Simulation summary

formula, symmetry, case, theory, remark, result
TaNbIr2, P4/mmm, -, r2SCAN, -, density of states within about 0.2 eV of the Fermi level 0.758 states/eV per atom
orthorhombic TaNbAsP, No. 25, "ε_[010] = -1.6%, uniaxial", PBE, doubtful, density of states within about 0.2 eV of the Fermi level 0.140 states/eV per atom
hexagonal MoReTe4, No. 187, -, LDA, -, density of states within about 0.2 eV of the Fermi level 0.633 states/eV per atom; largest spin moment on one atom 0.002 μB
trigonal titanium disulfide (TiS2), No. 164, -, PBE+D3(BJ), -, density of states within about 0.2 eV of the Fermi level 0.175 states/eV per atom; mean Fermi velocity 3.334 10⁵ m/s